Calculated properties

an Cu atom inserted into amorphous Nb2O5 (charge state q = +2, arithmetic mean over cells) was studied in r2SCAN meta-GGA (remark: a learned potential made the glass), where its Bader charge of Cu (at the start of migration) equals 1.26 e, its net spin moment (at the start of migration) equals 1 μB, its distance from Cu to its nearest atom (at the start of migration) equals 1.94 Å and its strain energy of the glass (at the start of migration) equals 2.20 eV. 4H-SiC:Al (P63mc, [Al] = 1.3×10²¹ cm⁻³, 2.78% of Si sites) (periodic array of neutral dopants, site beside 4 C (hexagonal), at the undoped r2SCAN lattice, site symmetry 3m) was studied in r2SCAN meta-GGA (remark: not checked against measurements; another form is close in energy, and other methods may prefer it), where its change from spin-orbit coupling in the Fermi level's depth in the band (undoped host with as many holes in rigid bands) equals 0.004 eV. Within ωB97X-D3(BJ), gaseous RuF3(OH)⁺ (doublet, cation of: trifluoro(hydroxo)ruthenium) is found to have a largest F-Ru-O angle of 111 degrees. Within HSE06 hybrid DFT, H interstitial in amorphous In-Ga-Zn-O (In:Ga:Zn = 3:2:1) (mean over 7 sites with 1 In + 1 Zn around the site, Fermi level at the conduction band minimum, against ½H2) (remark: a learned potential made the glass; not checked against measurements) is found to have a formation energy (charge -1, counting only the hydride at -1) of 1.14 eV. Within rev-vdW-DF2, Mo(NH2)Cl(ads) on β-Mo2N(001) (Mo/N-term.) (remark: this method missed its lab check; the program warned about an electronic state) is found to have a formation energy (against Mo(s), HCl(g), NH3(g) and H2(g)) of -2.10 eV. a Si dangling bond back-bonded to three N atoms near the interface of Si3N4 on the polar faces of Al0.25Ga0.75N (5.1 Å into the amorphous Si3N4 from interface 2, the N face, (000-1), of Al0.25Ga0.75N against Si3N4, total charge 0, reaction: Si-H + H′2 → Si-H′ + HH′) was studied in HISS (remark: one path at one site in one model; the products have a lower arrangement; not checked against measurements), where its energy of the final state relative to the neutral passivated site alone and H2 in the gas equals 2.20 eV. HF2⁻-mediated Si–Ge bond scission in the SiGe model cluster Si(SiH3)2(OH)-GeH3 in water (3 extra explicit H2O, [etchant] = 1 M, associative pathway) was studied in LC-ωPBE-D3(BJ)/SMD//B3LYP-D4 (remark: this method missed its lab check; rough, as its top isn't a saddle; ωB97M-V's barriers for Ge and SiGe are far above those from measured etch rates), where its Gibbs energy barrier at 25 °C (largest rise from the reactants or any minimum reached first) equals 86.5 kJ/mol and its log10 of the Eyring rate per bond in s⁻¹ (25 °C, 1 mol/L of etchant) equals -2.4. Within r2SCAN meta-GGA, the 16 O atoms (those within 4 Å of the defect) at an O vacancy holding one H (charge +1; as H on metal; the missing O was bonded to 1 In, 1 Ga and 1 Zn; nearest metals Ga at 1.7 Å, Zn at 1.9 Å, In at 2.9 Å, Zn at 3.5 Å and Ga at 3.5 Å) in amorphous multicomponent oxide with In, Ga and Zn cations in a mole ratio of 1:2:1 (remark: not checked against measurements; a learned potential made the glass; includes a lasting rearrangement of the glass; without the cell's charged background, about 0.2 eV higher per unit of positive charge) is found to have a mean initial-state O 1s binding-energy shift (relative to the same atoms without the defect) of 0.05 eV. An O atom (of a hydroxyl; neighbours Ga at 1.99 Å (which has 5 O), Zn at 2.01 Å (4 O), Zn at 2.18 Å (5 O); H at 0.979 Å; 0.98 Å from the defect) at interstitial H (charge +1; as a hydroxyl; nearest metals Zn at 2.4 Å, Ga at 2.5 Å, Zn at 2.7 Å, Zn at 2.7 Å and Zn at 2.7 Å) in amorphous multicomponent oxide with In, Ga and Zn cations in a mole ratio of 1:1:4 was studied in r²SCAN ΔSCF (remark: a learned potential made the glass; includes a lasting rearrangement of the glass; without the cell's charged background, about 0.2 eV higher per unit of positive charge), where its core-level O 1s binding-energy shift (relative to its element's mean in the defect-free film) equals 1.49 eV. Within r2SCAN meta-GGA, InGaZnO4:La (R3m, 25% substitution on the Zn site, [La] = 3.1×10²¹ cm⁻³) (crystal with Ga and Zn in separate layers, periodic array of neutral dopants, at the undoped r2SCAN lattice, site symmetry 3m) (remark: not checked against measurements) is found to have a mean nearest-neighbor distance of La of 2.230 Å, a shortest nearest-neighbor distance of La of 2.198 Å, a longest nearest-neighbor distance of La of 2.240 Å, a displacement of La from the lattice site of 0.10 Å and a mean nearest-neighbor distance of the replaced atom in the undoped host of 1.987 Å. polar orthorhombic (Pca21) HfO2 with Ca on 3.12% of the cation sites and compensating vacancies on 1.56% of the O sites ((111) film at -1% biaxial strain, one quasi-random Hf31CaO63 cell, single domain, axis 1 the long one and 3 along the polarization as counted from fluorite) was studied in DFT-LDA (remark: not checked against measurements), where its piezoelectric constant e33 equals -1.55 C/m², its piezoelectric constant e31 equals -0.93 C/m², its piezoelectric constant e32 equals -1.39 C/m², its piezoelectric constant e15 equals -0.09 C/m² and its piezoelectric constant e24 equals 0.67 C/m². Within r2SCAN meta-GGA, an O atom (bonded to 1 In and 2 Ga; 3.53 Å from the defect) at interstitial H (charge +1; as a hydroxyl; nearest metals Zn at 2.4 Å, In at 2.6 Å, In at 2.7 Å, Zn at 2.9 Å and Zn at 3.0 Å) in melt-quenched amorphous InGaZnO4 (quench rate 3 K/ps) (remark: not checked against measurements; a learned potential made the glass; without the cell's charged background, about 0.2 eV higher per unit of positive charge; with the core hole its sign may differ) is found to have an initial-state O 1s binding-energy shift (relative to its element's mean in the defect-free film) of -0.03 eV and an initial-state O 1s binding-energy shift (relative to the same atom without the defect) of 0.14 eV.